(110) tetragonal InCuTi2 surface (P4/mmm, tetragonal); r²SCAN+rVV10; surface energy per unit area 1.69 J/m²